{"formula": "bare Si(100), with buckled dimers (p(2×2))", "case": "SiH4 adsorbed, 1.18 nm² cell", "xc": "transition-state theory on optB88-vdW//r2SCAN+rVV10", "remark": "not checked against measurements", "Arrhenius activation energy of molecular desorption at 250 °C [eV]": 0.33, "log10[k_des,mol (s⁻¹)] at 150 °C": 10.8, "log10[k_des,mol (s⁻¹)] at 250 °C": 11.6, "log10[k_des,mol (s⁻¹)] at 350 °C": 12.1, "log10[k_des,mol (s⁻¹)] at 450 °C": 12.4}
{"formula": "bare molybdenum(110)", "case": "MoOCl4 adsorbed on a full inhibitor layer of butylphosphonic acid (bound by BuPO3H2 → PC4H10O3* + ½ H2; 5.9 per nm²), less one molecule per cell,, lateral cell area: 1.54 nm²", "xc": "transition-state theory on r2SCAN+rVV10", "remark": "not checked against measurements; each molecule is taken to wait as the bound ion; the adsorbed precursor is ionized, so this holds only at about one per cell; the reference layer relaxed to a lower form; with estimated vibrations", "Arrhenius activation energy of molecular desorption at 400 °C [eV]": 2.51, "log10 A (s⁻¹), molecular desorption, 400 °C": 16.6, "log10[k_des,mol (s⁻¹)] at 250 °C": -7.6, "log10[k_des,mol (s⁻¹)] at 400 °C": -2.2, "log10[k_des,mol (s⁻¹)] at 550 °C": 1.2}
{"formula": "bare Cu(111)", "case": "bis(diethylamino)silane adsorbed, 1.48 nm² cell", "xc": "transition-state theory on rev-vdW-DF2//r2SCAN+rVV10", "remark": "this method missed its lab check on desorption", "Arrhenius activation energy of molecular desorption at 250 °C [eV]": 1.17, "log10[k_des,mol (s⁻¹)] at 150 °C": 6.0, "log10[k_des,mol (s⁻¹)] at 250 °C": 8.7, "log10[k_des,mol (s⁻¹)] at 350 °C": 10.5, "log10[k_des,mol (s⁻¹)] at 450 °C": 11.8}
{"formula": "bare ruthenium(0001)", "case": "trichloro(cyclopentadienyl)hafnium adsorbed on a full inhibitor layer of acetylacetone (enol) (bound by Hacac → C5H7O2* + ½ H2; 2.5 per nm²), less one molecule per cell,, lateral cell area: 1.57 nm²", "xc": "transition-state theory on optB88-vdW//r2SCAN+rVV10", "remark": "not checked against measurements; with estimated vibrations", "Arrhenius activation energy of molecular desorption at 250 °C [eV]": 1.19, "log10[k_des,mol (s⁻¹)] at 150 °C": 4.9, "log10[k_des,mol (s⁻¹)] at 250 °C": 7.6, "log10[k_des,mol (s⁻¹)] at 350 °C": 9.4}
{"formula": "amorphous Si3N4 with 4.3 NH2 and 4.3 NH per 100 Å² of surface", "case": "pinacolborane adsorbed, lateral cell area: 1.16 nm²", "xc": "transition-state theory on optB88-vdW//r2SCAN+rVV10", "remark": "not checked against measurements; one patch of a glass that a learned potential made; the slab has a lower form", "Arrhenius activation energy of molecular desorption at 250 °C [eV]": 0.89, "log10[k_des,mol (s⁻¹)] at 150 °C": 7.7, "log10[k_des,mol (s⁻¹)] at 250 °C": 9.8, "log10[k_des,mol (s⁻¹)] at 350 °C": 11.1, "log10[k_des,mol (s⁻¹)] at 450 °C": 12.1}
{"formula": "bare tungsten(110)", "case": "bis(tert-butylimido)bis(dimethylamido)molybdenum adsorbed on a full inhibitor layer of aniline (bound by aniline → C6H6N* + ½ H2; 2.0 per nm²), less one molecule per cell,, lateral cell area: 1.48 nm²", "xc": "transition-state theory on r2SCAN+rVV10", "remark": "not checked against measurements; with estimated vibrations", "Arrhenius activation energy of molecular desorption at 250 °C [eV]": 2.65, "log10 A (s⁻¹), molecular desorption, 250 °C": 23.5, "log10[k_des,mol (s⁻¹)] at 150 °C": -8.0, "log10[k_des,mol (s⁻¹)] at 250 °C": -2.0, "log10[k_des,mol (s⁻¹)] at 350 °C": 2.1}
{"formula": "bare platinum(111)", "case": "dicarbonyl(cyclopentadienyl)(ethyl)ruthenium adsorbed, lateral cell area: 1.07 nm²", "xc": "transition-state theory on optB88-vdW//r2SCAN+rVV10", "remark": "not checked against measurements; its electronic state is in doubt", "Arrhenius activation energy of molecular desorption at 250 °C [eV]": 2.11, "log10[k_des,mol (s⁻¹)] at 150 °C": -5.8, "log10[k_des,mol (s⁻¹)] at 250 °C": -0.9, "log10[k_des,mol (s⁻¹)] at 350 °C": 2.3, "log10[k_des,mol (s⁻¹)] at 450 °C": 4.6}
{"formula": "amorphous Ta2O5 with 4.7 OH per nm²", "case": "tricarbonyl(cycloheptatriene)molybdenum adsorbed, 1.27 nm² cell", "xc": "transition-state theory on ωB97M-V//r2SCAN+rVV10", "remark": "not checked against measurements; one patch of a glass that a learned potential made; the slab has a lower form", "Arrhenius activation energy of molecular desorption at 250 °C [eV]": 1.32, "log10[k_des,mol (s⁻¹)] at 150 °C": 3.0, "log10[k_des,mol (s⁻¹)] at 250 °C": 6.0, "log10[k_des,mol (s⁻¹)] at 350 °C": 8.1, "log10[k_des,mol (s⁻¹)] at 450 °C": 9.5}
{"formula": "amorphous Al2O3 film surface with an areal OH density of 7.2/nm²", "case": "tricarbonyl(trimethylenemethane)ruthenium adsorbed on a full inhibitor layer of butylphosphonic acid (bound by BuPO3H2 + OH* → PC4H10O3* + H2O; 5.4 per nm²), less one molecule per cell,, lateral cell area: 1.11 nm²", "xc": "transition-state theory on optB88-vdW//r2SCAN+rVV10", "remark": "not checked against measurements; one patch of a glass that a learned potential made; the reference layer relaxed to a lower form; the slab has a lower form; with estimated vibrations", "Arrhenius activation energy of molecular desorption at 250 °C [eV]": 0.69, "log10[k_des,mol (s⁻¹)] at 150 °C": 9.3, "log10[k_des,mol (s⁻¹)] at 250 °C": 10.9, "log10[k_des,mol (s⁻¹)] at 350 °C": 11.9}
{"formula": "methylated amorphous SiO2 (a model of SiOCH), with 2.8 Si-CH3 and 1.4 OH per nm²", "case": "bis(acetylacetonato)dicarbonylruthenium adsorbed on a full inhibitor layer of (dimethylamino)trimethylsilane (bound by SiMe3(NMe2) + H* → SiC3H9* + C2H7N; 0.7 per nm²), 1.45 nm² cell", "xc": "transition-state theory on rev-vdW-DF2//r2SCAN+rVV10", "remark": "not checked against measurements; one patch of a glass that a learned potential made; the slab may have a lower form; with estimated vibrations", "Arrhenius activation energy of molecular desorption at 250 °C [eV]": 0.79, "log10[k_des,mol (s⁻¹)] at 150 °C": 9.3, "log10[k_des,mol (s⁻¹)] at 250 °C": 11.1, "log10[k_des,mol (s⁻¹)] at 350 °C": 12.3}
{"formula": "a-MoO3 surface (4.1 OH nm⁻²) representing the native oxide of molybdenum", "case": "bis(2,4-dimethylpentadienyl)ruthenium adsorbed, lateral cell area: 1.46 nm²", "xc": "transition-state theory on HSE06-D3(BJ)//r2SCAN+rVV10", "remark": "not checked against measurements; a structure isn't fully relaxed; includes a surface proton's move; its electronic state is in doubt; one patch of a glass that a learned potential made; with estimated vibrations", "Arrhenius activation energy of molecular desorption at 250 °C [eV]": 1.26, "log10[k_des,mol (s⁻¹)] at 150 °C": 6.6, "log10[k_des,mol (s⁻¹)] at 250 °C": 9.5, "log10[k_des,mol (s⁻¹)] at 350 °C": 11.5, "log10[k_des,mol (s⁻¹)] at 450 °C": 12.8}
{"formula": "hydroxylated m-ZrO2(-111) surface (4.5 bridging OH/nm²)", "case": "HfCl4 adsorbed on a full inhibitor layer of butanal (bound by butanal + H* → C4H9O*; 3.0 per nm²), less one molecule per cell,, lateral cell area: 1.33 nm²", "xc": "transition-state theory on HSE06-D3(BJ)//r2SCAN+rVV10", "remark": "not checked against measurements; with estimated vibrations", "Arrhenius activation energy of molecular desorption at 250 °C [eV]": 3.23, "log10[k_des,mol (s⁻¹)] at 150 °C": -21.2, "log10[k_des,mol (s⁻¹)] at 250 °C": -13.8, "log10[k_des,mol (s⁻¹)] at 350 °C": -8.9}
{"formula": "amorphous HfO2 film surface with an areal OH density of 6.7/nm²", "case": "HfCl4 adsorbed, lateral cell area: 1.19 nm²", "xc": "transition-state theory on ωB97M-V//r2SCAN+rVV10", "remark": "not checked against measurements; one patch of a glass that a learned potential made", "Arrhenius activation energy of molecular desorption at 250 °C [eV]": 2.89, "log10[k_des,mol (s⁻¹)] at 150 °C": -16.9, "log10[k_des,mol (s⁻¹)] at 250 °C": -10.3, "log10[k_des,mol (s⁻¹)] at 350 °C": -5.9, "log10[k_des,mol (s⁻¹)] at 450 °C": -2.7}
{"formula": "amorphous WO3 with 4.1 OH/nm² (model of the native oxide on W)", "case": "tetrakis(tert-butoxo)hafnium adsorbed, lateral cell area: 1.46 nm²", "xc": "transition-state theory on HSE06-D3(BJ)//r2SCAN+rVV10", "remark": "not checked against measurements; one patch of a glass that a learned potential made", "Arrhenius activation energy of molecular desorption at 250 °C [eV]": 1.30, "log10[k_des,mol (s⁻¹)] at 150 °C": 5.3, "log10[k_des,mol (s⁻¹)] at 250 °C": 8.3, "log10[k_des,mol (s⁻¹)] at 350 °C": 10.3, "log10[k_des,mol (s⁻¹)] at 450 °C": 11.8}
{"formula": "OH-covered Cu2O(100) (5.6 bridging OH per nm²), a model for native Cu oxide", "case": "acetylacetone (enol) adsorbed, lateral cell area: 1.43 nm²", "xc": "transition-state theory on r2SCAN+rVV10", "remark": "not checked against measurements", "Arrhenius activation energy of molecular desorption at 250 °C [eV]": 0.79, "log10 A (s⁻¹), molecular desorption, 250 °C": 17.7, "log10[k_des,mol (s⁻¹)] at 150 °C": 8.3, "log10[k_des,mol (s⁻¹)] at 250 °C": 10.1, "log10[k_des,mol (s⁻¹)] at 350 °C": 11.3, "log10[k_des,mol (s⁻¹)] at 450 °C": 12.2}
{"formula": "bare tantalum(110)", "case": "butanethiol adsorbed, lateral cell area: 1.23 nm²", "xc": "transition-state theory on rev-vdW-DF2//r2SCAN+rVV10", "remark": "this method missed its lab check on desorption", "Arrhenius activation energy of molecular desorption at 250 °C [eV]": 1.69, "log10[k_des,mol (s⁻¹)] at 150 °C": -2.2, "log10[k_des,mol (s⁻¹)] at 250 °C": 1.7, "log10[k_des,mol (s⁻¹)] at 350 °C": 4.3, "log10[k_des,mol (s⁻¹)] at 450 °C": 6.2}
{"formula": "amorphous TiO2 film surface with an areal OH density of 4.1/nm²", "case": "ethanol adsorbed, lateral cell area: 1.46 nm²", "xc": "transition-state theory on r2SCAN+rVV10", "remark": "not checked against measurements; one patch of a glass that a learned potential made", "Arrhenius activation energy of molecular desorption at 250 °C [eV]": 1.13, "log10 A (s⁻¹), molecular desorption, 250 °C": 17.7, "log10[k_des,mol (s⁻¹)] at 150 °C": 4.1, "log10[k_des,mol (s⁻¹)] at 250 °C": 6.7, "log10[k_des,mol (s⁻¹)] at 350 °C": 8.5, "log10[k_des,mol (s⁻¹)] at 450 °C": 9.7}
{"formula": "bare TiN(100) slab", "case": "WCl5 adsorbed, lateral cell area: 1.16 nm²", "xc": "transition-state theory on r2SCAN+rVV10", "remark": "not checked against measurements", "Arrhenius activation energy of molecular desorption at 250 °C [eV]": 5.71, "log10 A (s⁻¹), molecular desorption, 250 °C": 19.4, "log10[k_des,mol (s⁻¹)] at 150 °C": -48.6, "log10[k_des,mol (s⁻¹)] at 250 °C": -35.5, "log10[k_des,mol (s⁻¹)] at 350 °C": -26.7, "log10[k_des,mol (s⁻¹)] at 450 °C": -20.4}
{"formula": "a-Si2N2O with NH2, OH and NH surface densities of 1.7, 3.4 and 3.4 nm⁻²", "case": "tricarbonyl(trimethylenemethane)ruthenium adsorbed, lateral cell area: 1.18 nm²", "xc": "transition-state theory on ωB97M-V//r2SCAN+rVV10", "remark": "not checked against measurements; one patch of a glass that a learned potential made; the slab has a lower form", "Arrhenius activation energy of molecular desorption at 250 °C [eV]": 0.66, "log10[k_des,mol (s⁻¹)] at 150 °C": 9.3, "log10[k_des,mol (s⁻¹)] at 250 °C": 10.8, "log10[k_des,mol (s⁻¹)] at 350 °C": 11.8, "log10[k_des,mol (s⁻¹)] at 450 °C": 12.5}